DFT results

OH-terminated amorphous HfO$_2$ (6.7 OH nm⁻²), O atom (in a molecule with no bond to the surface; bonded to C; one of 6 alike) of intact adsorbed Mo(CO)6, coverage 0.84 × 10¹⁴ cm⁻²
functional: HSE06 ΔSCF on r2SCAN+rVV10 geometries
remark: not checked against measurements; one small patch, and a learned potential made the glass
ΔE$_B$(O 1s) vs. O bonded to C in gas-phase molybdenum hexacarbonyl: -1.00 eV